Formula	Space group	Functional	Result
TiNp2Tl3S6	C2/m	r2SCAN meta-GGA	hole mass (at 4° from the normal to the bc plane) 1.3 m_e; hole mass (along b) 2.7 m_e; hole mass (at 4° from c) 4.6 m_e
Ir2UGd	P21/m	r2SCAN meta-GGA	field gradient Vzz (Gd) -1.84 ×10²¹ V/m²; field gradient's asymmetry (Gd) 0.24; quadrupole coupling size (Gd) 56.6 MHz; highest NQR line (Gd) 28.6 MHz